## HexSH adsorbed on amorphous Si2N2O with 1.7 NH2, 3.4 OH and 3.4 NH per nm², coverage 0.85 per nm², intact
r2SCAN+rVV10 results
remark: one small patch, and a learned potential made the glass; the surface is metastable, as it has a lower form
shortest hydrogen bond donated by the adsorbate's S-H group, H···O distance: 1.92 Å
largest S-C bond length change, adsorbed minus free molecule: 0.015 Å
largest S-H bond length change, adsorbed minus free molecule: 0.010 Å

## gas-phase dissociation Ti(NEt2) → Ti + NEt2
B2GP-PLYP-D3(BJ)//ωB97X-D3(BJ) results
remark: not checked against measurements; a ground state's spin is unsure; an electronic state is unsure
bond cleavage energy at 0 K: 2.73 eV

## bare W(110), surface W atom (bonded to 10 W, and to Cl of the adsorbate; level with the adsorbate-free surface's top heavy atom; one of 6 alike) beside reacted Cl2 (split into 2 × Cl (on W)), coverage 0.88 per nm²
r2SCAN ΔSCF on r2SCAN+rVV10 geometries results
remark: its lab check passed, but had no case like this; other products may be lower
W 4f7/2 core-electron binding energy (CEBE) from EF on a scale anchored to one measured line: 31.26 eV
W 4f7/2 binding energy shift relative to the substrate peak: -0.13 eV
W 4f7/2 BE shift from the substrate line (initial-state part only): 0.06 eV
final-state relaxation term in BE(W 4f7/2) − BE(substrate W 4f7/2): -0.19 eV

## P-4m2 Si3Ge with 2.08% of the Ge atoms replaced by P (2.5×10²⁰ cm⁻³), ordered alloy, periodic array of neutral dopants, at the undoped r2SCAN lattice, no spin-orbit coupling
DFT-r2SCAN results
remark: not checked against measurements; the sampled k-points may miss some valleys
height of the Fermi level above the conduction band bottom: 0.250 eV